{"formula": "tetragonal AlNi4", "sg": "P4/mmm", "xc": "r2SCAN+rVV10", "bulk elastic modulus [GPa]": 211}
{"formula": "monoclinic CuCaAs2O7", "sg": "P2_1/c", "xc": "r2SCAN", "bulk elastic modulus [GPa]": 57}